polar o-ZrO₂ with 6.25% of the cations replaced by In and 1.56% of the O sites left vacant as compensation, (111) film, 0% biaxial strain, Zr₃₀In₂O₆₃ SQS cell, homogeneous polarization switching with polar and spacer layers interchanged; HSE06 on r2SCAN+rVV10 geometries (remark: not checked against measurements); transition-state energy for polarization switching, relative to the initial polar state: 35.1 meV per formula unit
polar orthorhombic (Pca21) HfO₂ with Ba on 6.25% of the cation sites and Mo on 6.25% of the cation sites, stress-free cell, one SQS of composition Hf₂₈Ba₂Mo₂O₆₄, uniform +P to -P reversal, polar ↔ spacer layers; DFT (LDA) (remark: not checked against measurements); transition-state energy for polarization switching, relative to the initial polar state: 32.4 meV per formula unit; ΔE(reversed − initial), same dopant site occupancy: -8.2 meV per formula unit; spontaneous polarisation along c, taken as half the switched charge: 54.6 μC/cm²
wurtzite Al₀.₇₅Sc₀.₂₅N doped with Zr (6.25% of cation sites), charge-compensated by cation vacancies (2.08% of cation sites), (0001) film, ε_xx = ε_yy = -3%, single SQS cell (Al₃₂Sc₁₂Zr₃N₄₈), lowest unconstrained switching pathway found, 48 f.u. switched; r2SCAN+rVV10 (remark: not checked against measurements); transition-state energy for polarization switching, relative to the initial polar state: 75.7 meV per formula unit
wurtzite AlN with Ga on 12.5% of the cation sites and La on 12.5% of the cation sites, stress-free, one quasi-random Al36Ga6La6N48 cell, lowest unconstrained path found for polarization reversal in 48 formula units; DFT (LDA) (remark: not checked against measurements); transition-state energy for polarization switching, relative to the initial polar state: 52.2 meV per formula unit
Pca2_1 ZrO₂:Mg with 3.12% Mg on the cation sublattice and 1.56% compensating plus 1.56% uncompensated V_O on the O sublattice, cell relaxed to zero stress, single Zr₃₁MgO₆₂ SQS, lowest-energy polarization inversion path found with no imposed uniformity, 32 f.u.; DFT-PBEsol (remark: not checked against measurements; may be too high; a path that begins at a vacancy wasn't tried); transition-state energy for polarization switching, relative to the initial polar state: 33.7 meV per formula unit
polar orthorhombic (Pca21) HfO2 with Y on 12.5% of the cation sites and W on 6.25% of the cation sites, stress-free, one quasi-random Hf26Y4W2O64 cell, uniform polarization reversal through the tetragonal structure; DFT-PBEsol (remark: not checked against measurements; probably an upper bound); transition-state energy for polarization switching, relative to the initial polar state: 36.3 meV per formula unit
wurtzite ZnO alloyed with Cd at 25% of the cation sites, (0001) film, +3% biaxial strain, Zn₃₆Cd₁₂O₄₈ SQS cell, homogeneous polarization switching via the h-BN-like structure; HSE06 on r2SCAN+rVV10 geometries (remark: not checked against measurements); transition-state energy for polarization switching, relative to the initial polar state: 135.7 meV per formula unit
polar orthorhombic (Pca21) ZrO₂ with N on 3.12% of the anion sites and compensating vacancies on 1.56% of the O sites, (111) film, +2% biaxial strain, Zr₃₂O₆₁N₂ supercell, uniform switching with polar and spacer layers exchanging roles; r2SCAN+rVV10 (remark: not checked against measurements); transition-state energy for polarization switching, relative to the initial polar state: 36.3 meV per formula unit; ΔE(reversed − initial), same dopant site occupancy: 26.1 meV per formula unit; spontaneous polarisation along c, taken as half the switched charge: 45.0 μC/cm²; out-of-plane spontaneous polarization: 25.6 μC/cm²
polar orthorhombic Hf₀.₅Zr₀.₅O₂ (space group 29) with a cation-site Ti fraction of 12.5%, (111) film with ε_xx = ε_yy = +2% in the film plane, one Hf₁₄Zr₁₄Ti₄O₆₄ SQS supercell, all polar units switched together via the tetragonal phase; r2SCAN+rVV10 (remark: not checked against measurements); transition-state energy for polarization switching, relative to the initial polar state: 37.9 meV per formula unit; ΔE(reversed − initial), same dopant site occupancy: 8.7 meV per formula unit; spontaneous polarisation along c, taken as half the switched charge: 42.8 μC/cm²; out-of-plane spontaneous polarization: 24.5 μC/cm²
polar orthorhombic (Pca21) Hf0.5Zr0.5O2 with Y on 6.25% of the cation sites and Ta on 6.25% of the cation sites, (001) film at -2% biaxial strain, one quasi-random Hf14Zr14Y2Ta2O64 cell, uniform polarization reversal through the tetragonal structure; DFT (LDA) (remark: not checked against measurements); transition-state energy for polarization switching, relative to the initial polar state: 45.3 meV per formula unit; ΔE(reversed − initial), same dopant site occupancy: -4.6 meV per formula unit; spontaneous polarisation along c, taken as half the switched charge: 60.8 μC/cm²
wurtzite ZnO alloyed with Cd at 8.33% of the cation sites, (0001) film, ε_xx = ε_yy = -2%, single SQS cell (Zn₄₄Cd₄O₄₈), lowest unconstrained switching pathway found, 48 f.u. switched; HSE06 on r2SCAN+rVV10 geometries (remark: not checked against measurements); transition-state energy for polarization switching, relative to the initial polar state: 59.3 meV per formula unit
polar orthorhombic (Pca21) ZrO2 with Ti on 12.5% of the cation sites, (001) film at 0% biaxial strain, one quasi-random Zr28Ti4O64 cell, lowest unconstrained path found for polarization reversal in 32 formula units; r2SCAN+rVV10 (remark: not checked against measurements); transition-state energy for polarization switching, relative to the initial polar state: 16.8 meV per formula unit
polar orthorhombic (Pca21) ZrO2 with uncompensated vacancies on 1.56% of the O sites, (001) film at 0% biaxial strain, Zr32O63 cell, lowest unconstrained path found for polarization reversal in 32 formula units; DFT (LDA) (remark: not checked against measurements; a path that begins at a vacancy wasn't tried); transition-state energy for polarization switching, relative to the initial polar state: 32.8 meV per formula unit
polar orthorhombic Hf₀.₅Zr₀.₅O₂ (space group 29) with a cation-site Sn fraction of 6.25%, (001) film, +2% biaxial strain, Hf₁₅Zr₁₅Sn₂O₆₄ SQS cell, homogeneous polarization switching with polar and spacer layers interchanged; HSE06 on r2SCAN+rVV10 geometries (remark: not checked against measurements; the path passes a structure below both polar states; may be too low, as this method's own top may lie elsewhere); transition-state energy for polarization switching, relative to the initial polar state: 2.8 meV per formula unit
wurtzite AlN alloyed with Fe at 4.17% of the cation sites, σ = 0, Al₄₆Fe₂N₄₈ SQS (one configuration), homogeneous P reversal, wurtzite → h-BN-like → inverted wurtzite; HSE06 on r2SCAN+rVV10 geometries (remark: not checked against measurements); transition-state energy for polarization switching, relative to the initial polar state: 219.3 meV per formula unit
wurtzite GaN alloyed with In at 8.33% of the cation sites, (0001) film, -1% biaxial strain, Ga₄₄In₄N₄₈ SQS cell, homogeneous polarization switching via the h-BN-like structure; r2SCAN+rVV10 (remark: not checked against measurements); transition-state energy for polarization switching, relative to the initial polar state: 620.3 meV per formula unit; ΔE(reversed − initial), same dopant site occupancy: 0.0 meV per formula unit; spontaneous polarisation along c, taken as half the switched charge: 135.5 μC/cm²
wurtzite GaN alloyed with In at 16.7% of the cation sites, (0001) film, +1% biaxial strain, Ga₄₀In₈N₄₈ SQS cell, homogeneous polarization switching via the h-BN-like structure; r2SCAN+rVV10 (remark: not checked against measurements); transition-state energy for polarization switching, relative to the initial polar state: 503.8 meV per formula unit; ΔE(reversed − initial), same dopant site occupancy: 0.1 meV per formula unit; spontaneous polarisation along c, taken as half the switched charge: 124.9 μC/cm²
polar o-HfO₂ with 12.5% of the cations replaced by Cr and 3.12% of the O sites left vacant as compensation, σ = 0, Hf₂₈Cr₄O₆₂ SQS (one configuration), homogeneous P reversal through P4_2/nmc; DFT-PBEsol (remark: not checked against measurements; the tetragonal structure is distorted); transition-state energy for polarization switching, relative to the initial polar state: 102.0 meV per formula unit; ΔE(reversed − initial), same dopant site occupancy: 42.5 meV per formula unit; spontaneous polarisation along c, taken as half the switched charge: 40.4 μC/cm²
AlN (wurtzite), Ca content 16.7% and Ti content 16.7% of cation sites, (0001) film, +1% biaxial strain, Al₃₂Ca₈Ti₈N₄₈ SQS cell, homogeneous polarization switching via the h-BN-like structure; DFT (LDA) (remark: not checked against measurements); transition-state energy for polarization switching, relative to the initial polar state: 222.6 meV per formula unit; ΔE(reversed − initial), same dopant site occupancy: -6.1 meV per formula unit; spontaneous polarisation along c, taken as half the switched charge: 113.2 μC/cm²
polar orthorhombic Hf₀.₅Zr₀.₅O₂ (space group 29) with a cation-site Ce fraction of 12.5%, (001)-oriented film at 0% epitaxial strain, biaxial, one Hf₁₄Zr₁₄Ce₄O₆₄ special quasirandom structure, uniform switching through the Pbcm phase, oxygen ions passing through the cation planes; r2SCAN+rVV10 (remark: not checked against measurements); transition-state energy for polarization switching, relative to the initial polar state: 147.4 meV per formula unit; ΔE(reversed − initial), same dopant site occupancy: 0.0 meV per formula unit; spontaneous polarisation along c, taken as half the switched charge: 71.0 μC/cm²
polar orthorhombic (Pca21) HfO₂ with Sc on 9.38% of the cation sites and P on 9.38% of the cation sites, fully relaxed, one Hf₂₆Sc₃P₃O₆₄ SQS, uniform shift-across (SA) switching path through Pbcm, O passing through the cation planes; DFT (LDA) (remark: not checked against measurements); transition-state energy for polarization switching, relative to the initial polar state: 144.6 meV per formula unit; ΔE(reversed − initial), same dopant site occupancy: -1.4 meV per formula unit; spontaneous polarisation along c, taken as half the switched charge: 75.9 μC/cm²